| crystal | symmetry | functional | remark | result | experimental value |
|---|---|---|---|---|---|
| orthorhombic Ta₂TeS₃ | Imm2 | r2SCAN+rVV10 | - | Te-site Vzz 28.1 ×10²¹ V/m²; Te quadrupolar asymmetry parameter ηQ 0.23 | - |
| orthorhombic FrHgPuSe₃ | Cmcm | r2SCAN+rVV10 | - | volume 32 Å³ per atom | - |
| tetragonal Zr₂VAl | P4/mmm | r2SCAN with spin–orbit coupling | - | MAE per unit volume 0.076 MJ/m³; magnetic anisotropy energy (MAE) 0.036 meV per magnetic atom; μ₀H_K 0.67 T; magnetic hardness parameter κ 1.08; theoretical (BH)_max 16 kJ/m³; spin magnetization 0.29 T | - |
| tetragonal Fr₅AuPoO₂ | P4/mmm | r2SCAN+rVV10 shifted to the HSE06 gap | - | calculated blueshift of the absorption onset from the bandgap 0.90 eV; direct-transition absorption onset at α = 10 × 10⁴ cm⁻¹ 3.17 eV; α_direct at λ = 589 nm 0.035 per μm; ideal PCE at 0.5 μm absorber thickness (direct transitions only) 7.5 % | - |
| spinel CuCr₂Se₄ | - | r²SCAN | - | bare Drude plasma energy 2.05 eV; lowest plasmon frequency 1.12 eV; transparency window width above the plasmon energy 0.00 eV; αs (opaque sample) 64 %; visible light transmittance of a 10 nm film 43 %; average interband ε₂ between 800 and 2500 nm 13 | - |
| Li2CaSiO4 | I-42m | HSE06 | - | calculated band gap 7.2 eV | - |
| orthorhombic Co₆Ni₅Ir | Cmmm | r²SCAN | - | Drude plasma frequency 5.50 eV; root-mean-square Fermi velocity 4.05 ×10⁵ m/s; ρ0λ product 8.65 ×10⁻¹⁶ Ω m²; ωp,min 5.34 eV; maximum plasma frequency 5.62 eV; ρλ along the most favorable axis 8.18 ×10⁻¹⁶ Ω m² | - |
| monoclinic Y₆AsTe₃Se₂ | C2/m | r2SCAN+rVV10 | - | wavelength of the reflectance dip 430 nm; reflectance at the local minimum of the reflection spectrum 19 % | - |
| Hf3PdPt12 | P4/mmm | r²SCAN | - | bare Drude plasma energy 3.64 eV; minimum principal-axis bare plasma energy ħω_p,min 2.30 eV; αs (opaque sample) 41 %; visible light transmittance of a 10 nm film 14 %; spectral width of the indefinite-permittivity range 0.00 eV; average interband ε₂ between 800 and 2500 nm 33 | - |
| tetragonal FeCu₂Al₄ | I4/mmm | r²SCAN | - | volume 14 Å³ per atom | - |
| rhombohedral CaAl₆(SO₄)₄(OH)₁₂ | R3̄m | r2SCAN+rVV10 | - | Ca-site Vzz -3.19 ×10²¹ V/m²; Ca quadrupolar asymmetry parameter ηQ 0.00; absolute value of the nuclear quadrupole coupling constant of calcium 3.15 MHz; highest nuclear quadrupole resonance frequency of calcium 0.675 MHz; Al-site Vzz 2.54 ×10²¹ V/m²; Al quadrupolar asymmetry parameter ηQ 0.07 | - |
| tetragonal NaLiTl₂Cl₈ | I4̄ | r2SCAN+rVV10 | - | electron DOS mass mde 0.52 m_0; effective density of states at the conduction band edge at 300 K 9.5e+18 per cm³; energy separation between the two lowest conduction bands 0.98 eV; effective mass of holes 4.7 m_0; DOS effective mass m*_DOS (holes) 11 m_0; effective density of states in the valence band at 300 K 9.4e+20 per cm³ | - |
| orthorhombic CrAsS₃ | Pnma | r2SCAN+rVV10 | - | E_hull 2 meV per atom; crystal binding energy relative to isolated atoms 3.82 eV per atom; density ρ 3.81 g cm⁻³ | - |
| orthorhombic AlVO₄ | C222₁ | GW (G0W0 from r2SCAN) | - | calculated smallest direct gap 6.49 eV; quasiparticle weight at the valence band maximum 0.75; CBM quasiparticle weight Z 0.75 | - |
| tetragonal Nb₂Rh₂In | P4/mbm | r²SCAN | metallic, and in good metals electrons carry most of the heat | Pugh's ductility index (B/G) 3.10; compressional wave velocity 5.30 km/s; speed of sound (transverse waves) 2.51 km/s; average speed of sound 2.83 km/s; Debye temperature 327 K; glass limit of κ_lat 0.86 W m⁻¹ K⁻¹ | - |
| tetragonal Zr₅FeSb₂ | I4/mcm | r²SCAN | - | unsigned on-site spin magnetic moment (Fe, w/ SOC) 2.77 Bohr magnetons; net spin magnetic moment including spin–orbit interaction 2.81 μB per formula unit | - |
| monoclinic Cu₂Ag₃Au₄ | C2/m | r²SCAN | - | enthalpy of formation 0.0 eV per atom | - |
| tetragonal Ca₂Ir₄ZnGe₃ | P4̄m2 | r²SCAN | - | bandgap calculated with spin–orbit coupling (SOC) 0.00 eV | - |
| orthorhombic CaZnIn₂ | Cmcm | r²SCAN | - | Bader partial charge averaged over Ca sites 1.35 e; Bader partial charge averaged over Zn sites -0.47 e; Bader partial charge averaged over In sites -0.44 e | - |
| monoclinic La₂AuTe₄ | P2₁/m | r2SCAN+rVV10 | - | enthalpy of formation -1.3 eV per atom | - |
| trigonal Ba₄LaTiNb₃O₁₅ | P3m1 | r²SCAN | - | volume 14 Å³ per atom | - |
| calcite-type NiCO₃ | - | r2SCAN+U | - | E_hull 0.0 meV per atom; density ρ 4.38 g cm⁻³ | density 4.389 g/cm³ (rhombohedral) |
| monoclinic Ni₃GeP | Cm | r²SCAN | - | colour parameter L* 78; CIELAB a* 1; yellowness (b*) 7; chroma C* 7 | - |
| tetragonal Cs₂PaI₅F | I4mm | r2SCAN+rVV10 | - | Cs-site Vzz 2.14 ×10²¹ V/m²; Cs quadrupolar asymmetry parameter ηQ 0.18; absolute value of the nuclear quadrupole coupling constant of cesium 0.177 MHz; highest nuclear quadrupole resonance frequency of cesium 0.038 MHz; F-site Vzz 0.32 ×10²¹ V/m²; F quadrupolar asymmetry parameter ηQ 0.00 | - |